Calculated properties

According to HSE06 hybrid DFT, SbTe₂ (space group C2/m, monoclinic) has a computed smallest direct band-gap energy E_g,dir of 0.58 eV.